First-principles data

With optB88-vdW//rev-vdW-DF2, we obtain for COOH adsorbed on Ru(0001) precovered with 1.9 (Cp) per nm² (1.59 nm² cell) (remark: the same calculation in rev-vdW-DF2 missed its lab check on clean surfaces; the clean surface's cell may differ in width) an adsorption energy penalty vs. the clean surface (positive = weaker binding) of -0.12 eV.
With optB88-vdW//rev-vdW-DF2, we obtain for atomic hydrogen adsorbed on molybdenum (110) with C6H6 preadsorbed at 2.3 per nm² (slab cell with a surface area of 1.75 nm²) (remark: the same calculation in rev-vdW-DF2 missed its lab check on clean surfaces; the clean surface's cell may differ in width) an adsorption energy penalty vs. the clean surface (positive = weaker binding) of 0.02 eV.
Calculations on H2 on the (111) surface of rhodium precovered with 13.9 hydrogen atoms per nm² (slab cell with a surface area of 1.01 nm²) with r2SCAN+rVV10//rev-vdW-DF2 (remark: the same calculation in rev-vdW-DF2 missed its lab check on clean surfaces; it may split as it lands; the slab's lower magnetic state isn't used) yield an adsorption energy penalty vs. the clean surface (positive = weaker binding) of 0.27 eV.
Calculations on O(ads) on Ir(111) precovered with acac (C5H7O2) at 1.9 ligands/nm² (1.61 nm² cell, acac: acetylacetonate) with rev-vdW-DF2 (remark: this method missed its lab check on clean surfaces; the clean surface's cell may differ in width) yield an adsorption energy penalty vs. the clean surface (positive = weaker binding) of -0.01 eV.
With RPBE//rev-vdW-DF2, we obtain for AlH3(N(CH3)3) adsorbed on Al/Ni-terminated NiAl(110) precovered with 1.8 (Cp) per nm² (slab cell with a surface area of 1.64 nm²) (remark: the same calculation in rev-vdW-DF2 missed its lab check on clean surfaces; the clean surface's cell may differ in width) an adsorption energy penalty vs. the clean surface (positive = weaker binding) of 0.26 eV.
With r2SCAN+rVV10//rev-vdW-DF2, we obtain for RuCp2 adsorbed on Al-terminated RuAl(100) precovered with 22.3 Ru per nm² (slab cell with a surface area of 1.61 nm²) (remark: the same calculation in rev-vdW-DF2 missed its lab check on clean surfaces; may include the slab's own magnetism; it may split as it lands; the search may have missed a lower arrangement of the layer; it binds differently on the clean surface) an adsorption energy penalty vs. the clean surface (positive = weaker binding) of -5.25 eV.